Computed values

tetragonal Cl2Cs2I2Mg (I4/mmm, No. 139), -1.5% uniaxial strain along [100]
functional: LDA
theoretical E_gap: 3.23 eV